Ti(CH3)Cl3 adsorbed on Al-terminated γ-TiAl(110) was studied in rev-vdW-DF2 (remark: this method missed its lab check), where its adsorption energy ΔE_ads (exothermic negative) equals -2.36 eV and its formation energy relative to Ti(s), CH4(g), HCl(g) and H2(g) equals -5.29 eV.

Within ωB97M-V//r2SCAN+rVV10, Co(CO)3(NO)/fluorinated m-HfO2(-111) (18.3 F nm⁻²) (molecular adsorbate, areal density 0.76 nm⁻²) (remark: not checked against measurements; the surface is metastable, as it has a lower form) is found to have an adsorbate binding energy Eb (more negative = stronger binding) of -0.60 eV.

Br(ads) on Mo(110) predosed with Br to 3.6 atoms per nm² (simulation cell of 1.12 nm² in the surface plane) was studied in r2SCAN+rVV10//rev-vdW-DF2 (remark: the same calculation in rev-vdW-DF2 missed its lab check on clean surfaces), where its adsorption energy ΔE_ads (exothermic negative) equals -4.05 eV and its adsorption energy difference from the bare surface (positive if weaker) equals 0.19 eV.

Within RPBE-D3//r2SCAN+rVV10, GeH2 bound to hydroxylated α-Al2O3(0001), areal density of bridging OH 15.3/nm² (molecular adsorbate, areal density 0.73 nm⁻²) (remark: not checked against measurements) is found to have an adsorbate binding energy Eb (more negative = stronger binding) of -1.44 eV.